DFT results

compound	space group	case	functional	substitution energy E_sub [eV]
Pt2CuAl	P4/mmm	Ni substituting for Cu, 1 in 8	r2SCAN	0.2